First-principles data

PBEsol run on P diffusion along the Σ5 (001) twist grain boundary in fcc Ir (remark: the same calculation in r2SCAN missed its lab check) finished: activation energy for migration of the P–vacancy pair on Ir sites along [310] = 1.64 eV, activation energy for migration of the P–vacancy pair on Ir sites along [-130] = 1.39 eV, diffusion barrier of the P interstitial or interstitialcy along [310] = 1.74 eV, diffusion barrier of the P interstitial or interstitialcy along [-130] = 1.73 eV